Crystal	System	Functional	Remark	Net s spin on the atom (in its PAW sphere) [electrons]	Net p spin on the atom (in its PAW sphere) [electrons]	Net d spin on the atom (in its PAW sphere) [electrons]
InGaZnO₄ in the amorphous state	In atom (neighbours O at 2.05, 2.11, 2.15, 2.17, 2.31 and 2.59 Å; nearest metal Zn at 3.06 Å; 5.27 Å from the defect) at an O vacancy holding one H (charge 0; as H on metal; the missing O was bonded to 1 In, 1 Ga and 1 Zn; nearest metals Ga at 1.9 Å, Zn at 1.9 Å, In at 2.5 Å, Ga at 2.6 Å and In at 2.9 Å)	r²SCAN	a learned potential made the glass; it may ionize in a larger cell; this form is never the stable one in HSE06	0.004	0.002	0.000